[HSE06 hybrid DFT] Ga3AlP4 (P-43m), point defect Ir_Ga, chemically ordered alloy: distance between Ir and its nearest neighbor P in the +2 charge state = 2.26 Å, displacement of Ir from the lattice site in charge state +2 = 0.01 Å, distance between Ir and its nearest neighbor P in the +1 charge state = 2.28 Å, displacement of Ir from the lattice site in charge state +1 = 0.10 Å, distance between Ir and its nearest neighbor P in the 0 charge state = 2.28 Å, displacement of Ir from the lattice site in charge state 0 = 0.24 Å